Task: estimate the r2SCAN meta-GGA result for BiMg$_{14}$Zr (No. 187).
Answer: absorption of a small sphere in water (400 to 700 nm) 10 μm²/μm³ and absorption of a small sphere in water (700 to 1350 nm) 2.8 μm²/μm³

Task: estimate the r2SCAN meta-GGA result for Ir$_2$RuV$_3$ (No. 123).
Answer: absorption of a small sphere in water (400 to 700 nm) 7.5 μm²/μm³ and absorption of a small sphere in water (700 to 1350 nm) 3.6 μm²/μm³

Task: estimate the r2SCAN meta-GGA result for MgAgInGa (R3m).
Answer: absorption of a small sphere in water (400 to 700 nm) 9.8 μm²/μm³ and absorption of a small sphere in water (700 to 1350 nm) 3.8 μm²/μm³

Q: What does r2SCAN+rVV10 give for In4BiTe2 (C2/m)?
A: The absorption of a small sphere in water (400 to 700 nm) is 15 μm²/μm³ and the absorption of a small sphere in water (700 to 1350 nm) is 6.6 μm²/μm³.

Task: estimate the r2SCAN+rVV10 result for CuIn$_2$MgTe$_4$ (No. 121).
Answer: absorption of a small sphere in water (400 to 700 nm) 8.1 μm²/μm³ and absorption of a small sphere in water (700 to 1350 nm) 4.3 μm²/μm³

Task: estimate the r2SCAN meta-GGA result for IrMg$_2$ (No. 63).
Answer: absorption of a small sphere in water (400 to 700 nm) 17 μm²/μm³ and absorption of a small sphere in water (700 to 1350 nm) 4.8 μm²/μm³

Task: estimate the r2SCAN meta-GGA result for ZrPtSi2 (Cmcm).
Answer: absorption of a small sphere in water (400 to 700 nm) 14 μm²/μm³ and absorption of a small sphere in water (700 to 1350 nm) 4.2 μm²/μm³

Q: What does r2SCAN meta-GGA give for GaLa$_2$Pt$_4$Sn$_3$ (No. 115)?
A: The absorption of a small sphere in water (400 to 700 nm) is 23 μm²/μm³ and the absorption of a small sphere in water (700 to 1350 nm) is 6.9 μm²/μm³.

Task: estimate the r2SCAN meta-GGA result for CuGa$_2$Ir$_4$Sc (No. 123).
Answer: absorption of a small sphere in water (400 to 700 nm) 9.8 μm²/μm³ and absorption of a small sphere in water (700 to 1350 nm) 5.9 μm²/μm³

Task: estimate the r2SCAN meta-GGA result for AgBa$_2$Ni$_2$ (No. 71).
Answer: absorption of a small sphere in water (400 to 700 nm) 19 μm²/μm³ and absorption of a small sphere in water (700 to 1350 nm) 6.1 μm²/μm³

Task: estimate the r2SCAN meta-GGA result for HfRh8Sb2 (Immm).
Answer: absorption of a small sphere in water (400 to 700 nm) 12 μm²/μm³ and absorption of a small sphere in water (700 to 1350 nm) 3.4 μm²/μm³

Q: What does r2SCAN meta-GGA give for AuLaSi$_3$Sr (No. 69)?
A: The absorption of a small sphere in water (400 to 700 nm) is 13 μm²/μm³ and the absorption of a small sphere in water (700 to 1350 nm) is 6.6 μm²/μm³.

Task: estimate the r2SCAN meta-GGA result for BaIn$_9$Pt$_2$ (No. 191).
Answer: absorption of a small sphere in water (400 to 700 nm) 13 μm²/μm³ and absorption of a small sphere in water (700 to 1350 nm) 2.9 μm²/μm³

Task: estimate the r2SCAN meta-GGA result for antiperovskite AlCLu$_3$.
Answer: absorption of a small sphere in water (400 to 700 nm) 8.7 μm²/μm³ and absorption of a small sphere in water (700 to 1350 nm) 4.9 μm²/μm³

Q: What does r2SCAN meta-GGA give for Au$_3$Ba$_4$Mg (No. 25)?
A: The absorption of a small sphere in water (400 to 700 nm) is 43 μm²/μm³ and the absorption of a small sphere in water (700 to 1350 nm) is 7.2 μm²/μm³.

Q: What does r2SCAN meta-GGA give for Au$_6$Ca$_2$Ge$_3$ (No. 189)?
A: The absorption of a small sphere in water (400 to 700 nm) is 23 μm²/μm³ and the absorption of a small sphere in water (700 to 1350 nm) is 4.4 μm²/μm³.

Q: What does r2SCAN meta-GGA give for Al$_4$CaPd$_2$Sc (No. 38)?
A: The absorption of a small sphere in water (400 to 700 nm) is 19 μm²/μm³ and the absorption of a small sphere in water (700 to 1350 nm) is 6.3 μm²/μm³.

Q: What does r2SCAN meta-GGA give for AlBLa$_2$Pd$_6$ (No. 166)?
A: The absorption of a small sphere in water (400 to 700 nm) is 18 μm²/μm³ and the absorption of a small sphere in water (700 to 1350 nm) is 7.1 μm²/μm³.

Task: estimate the r2SCAN+rVV10 result for Ag$_3$S$_2$Se$_2$Sn (No. 5).
Answer: absorption of a small sphere in water (400 to 700 nm) 8.1 μm²/μm³ and absorption of a small sphere in water (700 to 1350 nm) 15 μm²/μm³

Q: What does r2SCAN meta-GGA give for La$_{12}$MgNi$_6$ (No. 204)?
A: The absorption of a small sphere in water (400 to 700 nm) is 19 μm²/μm³ and the absorption of a small sphere in water (700 to 1350 nm) is 4.5 μm²/μm³.

Task: estimate the r2SCAN meta-GGA result for Hf6MnFe5 (Immm).
Answer: absorption of a small sphere in water (400 to 700 nm) 8.8 μm²/μm³ and absorption of a small sphere in water (700 to 1350 nm) 3.5 μm²/μm³

Task: estimate the r2SCAN+rVV10 result for As$_2$La$_6$STe$_3$ (No. 12).
Answer: absorption of a small sphere in water (400 to 700 nm) 9.5 μm²/μm³ and absorption of a small sphere in water (700 to 1350 nm) 21 μm²/μm³

Q: What does r2SCAN meta-GGA give for AsNiRh (No. 129)?
A: The absorption of a small sphere in water (400 to 700 nm) is 12 μm²/μm³ and the absorption of a small sphere in water (700 to 1350 nm) is 3.9 μm²/μm³.

Task: estimate the r2SCAN meta-GGA result for Hf2Si (Pnma).
Answer: absorption of a small sphere in water (400 to 700 nm) 13 μm²/μm³ and absorption of a small sphere in water (700 to 1350 nm) 4.6 μm²/μm³

Task: estimate the r2SCAN meta-GGA result for NbRu$_6$Zr$_5$ (No. 71).
Answer: absorption of a small sphere in water (400 to 700 nm) 9.5 μm²/μm³ and absorption of a small sphere in water (700 to 1350 nm) 4.6 μm²/μm³

Task: estimate the r2SCAN meta-GGA result for Fe$_4$Si$_2$Ti (No. 136).
Answer: absorption of a small sphere in water (400 to 700 nm) 15 μm²/μm³ and absorption of a small sphere in water (700 to 1350 nm) 4.3 μm²/μm³

Task: estimate the r2SCAN meta-GGA result for BIrPd (No. 43).
Answer: absorption of a small sphere in water (400 to 700 nm) 16 μm²/μm³ and absorption of a small sphere in water (700 to 1350 nm) 5.4 μm²/μm³

Q: What does r2SCAN meta-GGA give for CuHfRh (No. 63)?
A: The absorption of a small sphere in water (400 to 700 nm) is 15 μm²/μm³ and the absorption of a small sphere in water (700 to 1350 nm) is 5.8 μm²/μm³.

Q: What does r2SCAN meta-GGA give for 3R-LiTiS2 (R-3m)?
A: The absorption of a small sphere in water (400 to 700 nm) is 4.5 μm²/μm³ and the absorption of a small sphere in water (700 to 1350 nm) is 13 μm²/μm³.

Q: What does r2SCAN meta-GGA give for AlB$_2$Co$_2$ (No. 65)?
A: The absorption of a small sphere in water (400 to 700 nm) is 16 μm²/μm³ and the absorption of a small sphere in water (700 to 1350 nm) is 8.0 μm²/μm³.

Q: What does r2SCAN meta-GGA give for Al$_4$Ba$_2$GaSi$_3$ (No. 115)?
A: The absorption of a small sphere in water (400 to 700 nm) is 12 μm²/μm³ and the absorption of a small sphere in water (700 to 1350 nm) is 4.9 μm²/μm³.

Task: estimate the r2SCAN meta-GGA result for BLaPd$_6$ (No. 166).
Answer: absorption of a small sphere in water (400 to 700 nm) 16 μm²/μm³ and absorption of a small sphere in water (700 to 1350 nm) 5.2 μm²/μm³